{"formula": "SrScAgTe3 (strontium scandium silver telluride)", "sg": "P21/m, monoclinic", "case": "(010) surface plane, 8.5 Å thin film", "xc": "r²SCAN", "ionization potential [eV]": 5.16}
{"formula": "Co5Pd3 intermetallic", "sg": "I4/mmm, tetragonal", "case": "Zn_Co (next to 8 Co and 4 Pd), substitution level 1/20", "xc": "r²SCAN", "density of states within about 0.4 eV of the Fermi level [states/eV per atom]": 0.867, "spin polarisation near the Fermi level [%]": -69.83, "net spin moment of the cell [μB]": 40.44, "largest spin moment on one atom [μB]": 2.051}
{"formula": "Cs3InBr4", "sg": "I4/mmm", "xc": "r2SCAN-L", "computed band gap [eV]": 3.10}
{"formula": "Hf3Zr3CN5", "sg": "P3m1, trigonal", "xc": "r2SCAN+SOC", "density of states within about 0.4 eV of the Fermi level [states/eV per atom]": 0.275}
{"formula": "ScAl2Si (scandium aluminum silicide)", "sg": "P4/mmm, tetragonal", "case": "In_Al, substitution level 1/16", "xc": "GGA-PBEsol", "density of states within about 0.4 eV of the Fermi level [states/eV per atom]": 0.401}
{"formula": "InAl3PAs3", "sg": "R3m", "case": "(11-20) surface, 4.1 Å film", "xc": "GGA-PBEsol", "surface energy [J/m²]": 0.64}
{"formula": "RuAl2 intermetallic", "sg": "I4/mmm, tetragonal", "case": "Ag_Ru, substitution level 1/16", "xc": "PET-MAD-S 1.6 (machine-learned potential)", "substitution energy [eV]": 2.91}
{"formula": "HfPtNi4", "sg": "F-43m", "case": "Cu substituting for Pt, 1 in 4", "xc": "r²SCAN", "substitution energy [eV]": 0.96}